Formula & Symmetry & Theory & Volume [Å³/atom] \\
\hline
KAgCaSeS & P-1 & r2SCAN & 30.3 \\